Computed values

formula	space group	functional	static index of refraction (electronic only)	high-frequency dielectric constant	refractive index n (λ = 589 nm)	static electronic birefringence	double refraction for 589 nm light	V-number
O$_{33}$Ta$_{12}$W	C2	r²SCAN shifted to the HSE06 gap	2.06	4.25	2.12	0.059	0.065	28